{"compound": "FrK₂YbP₂O₈", "space_group": "P3̄m1", "method": "DFT (r2SCAN)", "average QTAIM charge of Fr [e]": 0.90, "average QTAIM charge of K [e]": 0.87, "average QTAIM charge of Yb [e]": 2.26, "average QTAIM charge of P [e]": 3.86, "average QTAIM charge of O [e]": -1.58}
{"compound": "C₆H₁₆N₂O₇P₂Zn", "space_group": "P1̄", "method": "r2SCAN+rVV10", "electric field gradient Vzz at Zn [×10²¹ V/m²]": -1.11, "EFG asymmetry parameter η at the Zn site": 0.86, "Zn quadrupolar coupling magnitude [MHz]": 3.26, "highest nuclear quadrupole resonance frequency of zinc [MHz]": 0.883}
{"compound": "LiBiS2", "space_group": "R-3m", "method": "hybrid DFT (HSE06)", "calculated Eg [eV]": 2.02}
{"compound": "Hf₃GeP₂", "space_group": "Immm", "method": "DFT (r2SCAN)", "absorptive part ε2 of the interband dielectric function averaged from 800 to 2500 nm": 21}
{"compound": "Sc2Zn16Ge", "space_group": "R3m", "method": "DFT (r2SCAN)", "remark": "metallic, and in good metals electrons carry most of the heat", "Pugh's ratio B/G": 1.65, "longitudinal sound velocity [km/s]": 4.96, "S-wave velocity VS [km/s]": 2.87, "vm [km/s]": 3.19, "characteristic Debye temperature Θ [K]": 384, "minimum phonon thermal conductivity [W/(m·K)]": 0.97}
{"compound": "TiZr₄HfSi₄", "space_group": "P4/m", "method": "DFT (r2SCAN)", "g(EF) [per eV per atom]": 0.57}
{"compound": "SnAgAsSe₃", "space_group": "P2₁/m", "method": "r2SCAN+rVV10", "hole effective mass mh* at 20° from [100] [m₀]": 0.37, "mh* (∥ b) [m₀]": 0.41, "hole effective mass at 15° from [101] [m₀]": 1.3}
{"compound": "InZn₃Zr₂", "space_group": "Fmmm", "method": "DFT (r2SCAN)", "intensity reflection coefficient at 450 nm [%]": 41, "intensity reflection coefficient at 550 nm [%]": 47, "intensity reflection coefficient at 633 nm [%]": 50, "intensity reflection coefficient at 650 nm [%]": 51}
{"compound": "RhEr₂Si₃", "space_group": "P6₃/mmc", "method": "DFT (r2SCAN)", "average QTAIM charge of Er [e]": 1.64, "average QTAIM charge of Rh [e]": -1.49, "average QTAIM charge of Si [e]": -0.60}
{"compound": "UCa₂K₃O₆", "space_group": "C2/m", "method": "r2SCAN+U", "electron density-of-states effective mass [m₀]": 10, "NC (300 K) [cm⁻³]": 8.4e+20, "energy of the next same-spin conduction band above the lowest conduction band [eV]": 0.00, "energy separation to the opposite-spin conduction band minimum [eV]": 0.12, "mdh* [m₀]": 27, "Nv at 300 K [cm⁻³]": 3.4e+21}
{"compound": "CuRh₂V", "space_group": "P4/mmm", "method": "DFT (r2SCAN)", "net spin moment [Bohr magnetons per atom]": 0.00}
{"compound": "AcGeMoO₆", "space_group": "P312", "method": "r2SCAN+U", "average QTAIM atomic volume of Ac [Å³]": 22.6, "average QTAIM atomic volume of Ge [Å³]": 6.1, "average QTAIM atomic volume of Mo [Å³]": 9.5, "average QTAIM atomic volume of O [Å³]": 14.2}
{"compound": "CdCs₂Te₂", "space_group": "Ibam", "method": "r2SCAN+rVV10", "effective mass of holes in the a direction [m₀]": 1.1, "hole effective mass along the c axis [m₀]": 1.8, "mh* (∥ b) [m₀]": 9.4}
{"compound": "Sn₅Fe₄ZnCu₁₀S₂₀", "space_group": "I4̄2m", "method": "DFT (r2SCAN)", "dNN(Cu–S) [Å]": 2.29, "dNN(Fe–S) [Å]": 2.31, "dNN(Zn–S) [Å]": 2.35, "dNN(Sn–S) [Å]": 2.44}
{"compound": "PtCoSc₂C", "space_group": "P4/mmm", "method": "DFT (r2SCAN)", "formation energy [eV/atom]": -0.73}
{"compound": "CsK2LiBr4", "space_group": "Cmcm", "method": "r2SCAN+rVV10", "ΔE_hull [meV atom⁻¹]": 15, "E_coh [eV/atom]": 3.20, "ρ [g/cm^3]": 3.19}